Calculated properties

Q: What does GGA-PBE give for LaNi3Pb2 (space group P6/mmm) (at 1.5 GPa)?
A: The lattice constant a is 5.811 Å, the lattice constant c is 4.097 Å, the density is 10.11 g/cm³, the mean distance to the nearest neighbour is 2.766 Å, the shortest distance from Pb to its first shell of neighbours is 2.648 Å and the longest distance from Pb to its first shell of neighbours is 2.648 Å.

Task: estimate the GGA-PBE result for Ni8In2As (space group P4/mmm).
Answer: lattice constant a 3.753 Å and lattice constant c 10.22 Å